Computed values

formula	space group	system	theory	chemical isomer shift of antimony with respect to InSb [mm/s]	nuclear quadrupole coupling constant of antimony [mm/s]	Vzz(Sb) [×10²¹ V/m²]	asymmetry parameter η of the Sb EFG tensor
hexagonal Rb4K2SbAs	P-6m2	Sb-121 Moessbauer spectrometry	r²SCAN+rVV10	0.98	-2.19	4.99	0.00
orthorhombic RbAu2SbSe4	I222	Sb-121 Moessbauer spectrometry	r²SCAN+rVV10	0.35	-0.56	1.28	0.59
Zr2RuPtSb2	I-42d	121Sb Mössbauer spectrum	r²SCAN	2.37	4.51	-10.3	0.76
tetragonal Sr3Sn4Sb	I4/mcm	Sb-121 Moessbauer spectrometry	r²SCAN	0.47	-1.41	3.22	0.00
orthorhombic YbIrSb	Pnma	Sb-121 Moessbauer spectrometry	r²SCAN	2.36	-4.39	10.0	0.06
trigonal BaSb(PO4)2	P-3	Sb-121 Moessbauer spectrometry	r²SCAN	-3.90	1.13	-2.59	0.00
Ba2InSbS5	Cmc21	121Sb Mössbauer spectrum	r²SCAN+rVV10	-7.77	7.63	-17.4	0.01
orthorhombic BaSrMgSbP	Cmc2_1	Sb-121 Moessbauer spectrometry	r²SCAN+rVV10	1.46	6.07	-13.8	0.43
Ra2CmSbO6	Fm-3m	121Sb Mössbauer spectrum	r²SCAN	7.86	0.00	0.011	0.01
Sb2O2(CO3)	Cm	121Sb Mössbauer spectrum	r²SCAN+rVV10	-4.79	17.18	-39.2	0.54
tetragonal Mn3Pd12Sb	P4/mmm	Sb-121 Moessbauer spectrometry	r²SCAN	0.42	-0.51	1.17	0.00
orthorhombic Au3InSb	Cmcm	Sb-121 Moessbauer spectrometry	r²SCAN	-0.84	-5.24	12.0	0.82
tetragonal Ca2InSbN	P4/mmm	Sb-121 Moessbauer spectrometry	r²SCAN	0.79	7.12	-16.2	0.00
trigonal PdSb2O6	P-31m	Sb-121 Moessbauer spectrometry	r²SCAN	7.73	-2.83	6.44	0.00
monoclinic Sc4SbPTe2	P2/m	Sb-121 Moessbauer spectrometry	r²SCAN	1.52	0.15	-0.34	0.52
tetragonal BaAgSb	I4_1md	Sb-121 Moessbauer spectrometry	r²SCAN+rVV10	1.45	7.24	-16.5	0.12
tetragonal LaYSb	I4/mmm	Sb-121 Moessbauer spectrometry	r²SCAN+rVV10	1.77	0.30	-0.68	0.00
monoclinic PdSnSb	P2_1/c	Sb-121 Moessbauer spectrometry	r²SCAN	-0.73	-4.56	10.4	0.28
tetragonal Au5SiSb	P4/mmm	Sb-121 Moessbauer spectrometry	r²SCAN	-4.46	1.93	-4.41	0.00
orthorhombic NiSbF	Pmmn	Sb-121 Moessbauer spectrometry	r²SCAN	-0.29	12.18	-27.8	0.97
orthorhombic Zr4C2Sb	Cmcm	Sb-121 Moessbauer spectrometry	r²SCAN	1.85	4.11	-9.37	0.44
YPt6Sb	P4/mmm	121Sb Mössbauer spectrum	r²SCAN	0.66	-0.12	0.28	0.00
tetragonal Sr2Sb2Te	I4/mmm	Sb-121 Moessbauer spectrometry	r²SCAN+rVV10	-1.05	20.80	-47.4	0.00
hexagonal LiBeSb	P6_3mc	Sb-121 Moessbauer spectrometry	r²SCAN	1.91	-1.16	2.65	0.00